Simulation summary

According to GLLB-SC, K3As (space group Fm-3m) (+2% biaxial strain in the (110) plane, other dimensions held) has a theoretical band gap of 2.64 eV.